Computed values

[PBE0 with 45% exact exchange] cubic perovskite RbMgF3 (Pm-3m), share: 45: band gap by PBE0 with 45% exact exchange = 12.88 eV
[PBE0 with 45% exact exchange] Cs2LiYF6 (Fm-3m), share: 45: band gap by PBE0 with 45% exact exchange = 12.78 eV